First-principles data

transition-state theory on ωB97M-V//r2SCAN+rVV10 gives the reaction [C2H3O2]* + Ta(NMe2)5 → NMe2* + [C2H3O2]Ta(NMe2)4 (Ta(NMe2)5 = pentakis(dimethylamido)tantalum) at a full inhibitor layer of acetic acid (bound by AcOH + OH* → C2H3O2* + H2O; 0.7 per nm²) on methylated amorphous SiO<sub>2</sub> with 2.8 Si-CH<sub>3</sub>/nm² and 1.4 OH/nm² (model of SiOCH) (1.45 nm² cell, gas at 10 Pa) (remark: not checked against measurements; one patch of a glass that a learned potential made; the slab may have a lower form; with estimated vibrations) a log10 of the net rate per site in s⁻¹ at 150 °C, ignoring competing reactions of -17.0, a log10 of the net rate per site in s⁻¹ at 250 °C, ignoring competing reactions of -14.2 and a log10 of the net rate per site in s⁻¹ at 350 °C, ignoring competing reactions of -12.2.